- 2H-GaAs, titanium at the gallium position, 1 out of 24: PBEsol (remark: doubtful: the moment doesn't fit the electron count, so bands are partly filled on this k-mesh) calculated largest gap near E$_{F}$ 0.600 eV, calculated E$_{LUMO}$ − E$_{HOMO}$ 0.000 eV; vs lab value: undoped GaAs (phase not stated): band gap = 1.4 eV (direct, absorption edge)
- Pt2 S3 Se1 (space group P3m1): HSE06+D3(BJ) calculated largest gap near E$_{F}$ 0.779 eV, calculated E$_{LUMO}$ − E$_{HOMO}$ 0.779 eV
- Te2 W1, bismuth at the tellurium position in a sheet, 1 out of 24: revTPSS calculated largest gap near E$_{F}$ 0.962 eV, calculated E$_{LUMO}$ − E$_{HOMO}$ 0.000 eV
- K1 O2 Rh1 (space group R$\bar{3}$m): LDA calculated largest gap near E$_{F}$ 1.258 eV, calculated E$_{LUMO}$ − E$_{HOMO}$ 1.258 eV